DFT results

formula	space group	system	method	remark	result
alpha-PbO	P4/nmm	Mo substituting for Pb, 1 in 16	LC-ωPBE	-	calculated gap between filled and empty levels 4.232 eV; net spin moment of the cell 2 μB; largest spin moment on one atom 1.273 μB
chalcopyrite AgAlSe2	-	substitutional vanadium on the silver site, x_V = 10%	PBEsol+DMFT	-	largest lasting moment of a d shell in the paramagnet 3.814 μB; largest instantaneous moment of a d shell 3.871 μB
Ca2MoN3	P-1	-	MACE-MPA-0+D3(BJ) (machine-learned potential)	-	volume 14.4 Å³/atom
orthorhombic LuBiO3	Pnma	(100) face, 9.1 Å thick film	hybrid DFT (HSE06)	-	calculated smallest direct gap 3.266 eV
monoclinic ordered PbS0.625Se0.375	Pm	neutral vacant selenium site (site 3 of 3), supercell of 32 atoms	r²SCAN+rVV10	-	net spin moment of the cell 0.000 μB; largest spin moment on one atom 0.000 μB
monoclinic NbWMo	C2/m	-	WC	-	density of states within about 0.2 eV of the Fermi level 0.498 states/eV per atom
Pb2AlBiO6	Fm-3m	-	DFT (PBEsol)	-	energy of formation -1.49 eV/atom
orthorhombic MgZnAl4O8	Amm2	-	rigid-ion Morse (force field)	-	volume 8.5 Å³/atom
orthorhombic La2NTe	Cccm	substitutional bromine on the tellurium site, on 1 of 8 sublattice sites	PET-OMat-S (machine-learned potential)	-	substitution energy -0.09 eV
trigonal Ga2Al2NP3	P3m1	(11-20) face, 3.7 Å thick film	PBEsol+D3	-	electron affinity 3.40 eV
tetragonal Ca2Pd9Bi	P4/mmm	neutral vacant palladium site (site 3 of 4), supercell of 24 atoms	DFT (r2SCAN)	-	density of states within about 0.4 eV of the Fermi level 0.499 states/eV per atom
orthorhombic BaSrCa2Zn2N4	Amm2	-	DFT (PBEsol)	-	bulk modulus 70 GPa
RbPbTlBr6	P312	(11-20) surface, 11.3 Å film	DFT (PBEsol)	-	electron affinity 5.05 eV
Sc5AgS8	I-4m2	Se substituting for S (next to 4 Sc), 1 in 16	hybrid DFT (HSE06)	-	substitution energy 0.38 eV
monoclinic Au6In2Sn	C2/m	neutral vacant gold site (next to 5 Au, 4 In and 1 Sn), supercell of 27 atoms	DFT (r2SCAN)	-	density of states within about 0.4 eV of the Fermi level 0.312 states/eV per atom
monoclinic TiBi4	C2/c	(001) face, 6.8 Å thick film	HISS	doubtful	electron affinity 4.33 eV
hexagonal YNi2Ge	P63/mmc	(10-10) face, 7.0 Å thick film	DFT (PBEsol)	-	work function 3.49 eV
orthorhombic BiMnO3	Pnma	-	DFT (r2SCAN)	-	volume 11.9 Å³/atom
rhombohedral KTlO2	R-3m	-	DD-r²SCANH	-	calculated widest gap near the Fermi level 2.851 eV; calculated gap between filled and empty levels 2.851 eV
monoclinic Ba2CaSnTe4	P2/m	-	DD-r²SCANH	-	calculated widest gap near the Fermi level 2.377 eV; calculated gap between filled and empty levels 2.377 eV
hexagonal Pt5In	P-62m	substitutional zinc on the platinum site (next to 2 In and 10 Pt), on 1 of 30 sublattice sites	DFT (r2SCAN)	-	density of states within about 0.4 eV of the Fermi level 0.860 states/eV per atom
orthorhombic SrYAgSTe2	Cmcm	(010) face, 14.3 Å thick film	hybrid DFT (HSE06)	-	calculated smallest direct gap 1.678 eV
orthorhombic V4HfTiO10	Amm2	substitutional sulfur on the oxygen site (next to 1 Hf and 2 V), on 1 of 30 sublattice sites	r²SCAN+D3(BJ)-ATM	-	calculated widest gap near the Fermi level 0.298 eV; calculated gap between filled and empty levels 0.298 eV
monoclinic Co4Fe4PdPt3Ni4	C2/m	-	PBEsol+DMFT	-	largest lasting moment of a d shell in the paramagnet 2.486 μB; largest instantaneous moment of a d shell 2.733 μB